underdense amorphous InGaZnO4 of density 5.53 g/cm³, Ga atom (bonded to 4 O; 3.09 Å from the defect) at an O vacancy holding two H (charge 0; as two H on metals; the missing O was bonded to 3 In and 1 Ga; nearest metals Ga at 1.9 Å, In at 2.3 Å, In at 2.4 Å, In at 2.8 Å and In at 3.6 Å); HSE06 on r²SCAN geometries (remark: such values missed their lab check; a learned potential made the glass; includes a lasting rearrangement of the glass); C_Q(⁷¹Ga) 25.7 MHz